First-principles data

[PBEsol on r2SCAN+rVV10 geometries] perovskite compound GdScO3, (001)-oriented film under +1% biaxial strain, space group P21/m, pseudocubic setting with a ≤ b (remark: not checked against measurements): average gadolinium Born charge along a = 4.05 e, mean Born charge of gadolinium in the b direction = 3.49 e, site-averaged BEC of Gd along c = 4.04 e, average scandium Born charge along a = 4.05 e, mean Born charge of scandium in the b direction = 3.93 e, site-averaged BEC of Sc along c = 4.12 e
[PBEsol on r2SCAN+rVV10 geometries] perovskite-phase SrTiO3 with 2 gadolinium substituted for strontium and 1 strontium vacancy for every 4 formula units, Pm-symmetry configuration, lowest in energy of those found, stress σ = 0, pseudocubic directions with c ≥ b ≥ a (remark: not checked against measurements): average gadolinium Born charge along a = 4.08 e, mean Born charge of gadolinium in the b direction = 4.05 e, site-averaged BEC of Gd along c = 3.68 e, average strontium Born charge along a = 2.33 e, mean Born charge of strontium in the b direction = 2.58 e, site-averaged BEC of Sr along c = 2.63 e
[PBEsol on r2SCAN+rVV10 geometries] anatase TiO2 with 2 Gd for Ti and 1 O vacancy in 16 formula units, lowest arrangement found, stress-free, space group P1, the ideal anatase cell's axes a ≤ b (remark: not checked against measurements; the anatase cell is probably only metastable): average gadolinium Born charge along a = 3.83 e, mean Born charge of gadolinium in the b direction = 4.29 e, site-averaged BEC of Gd along c = 4.51 e, average titanium Born charge along a = 5.84 e, mean Born charge of titanium in the b direction = 6.16 e, site-averaged BEC of Ti along c = 5.27 e